First-principles data

We ran MACE-MPA-0 (machine-learned potential) on tetragonal ZnPbSe2 (zinc lead selenide) [P4/mmm] and found that its energy of mixing ΔE_mix (reference states: PbSe and ZnSe, both in space group Fm-3m) is 163.8 meV atom⁻¹. We ran hybrid DFT (HSE06) on cubic ZnPb3Se4 (zinc lead selenide) [Pm-3m] (remark: doubtful: the cell and its end members may not have kept one structure) and found that its energy of mixing ΔE_mix (reference states: PbSe and ZnSe, both in space group Fm-3m) is 117.4 meV atom⁻¹.